| Crystal | Symmetry | Case | Method | Calculated bandgap energy [eV] |
|---|---|---|---|---|
| Li3PSe4 | P-43m | on the lattice of Li3PS4 | DD-r²SCANH | 3.9 |
| HfZr2TiO8 | P-42m | - | GW (G0W0 from r²SCAN) | 5.4 |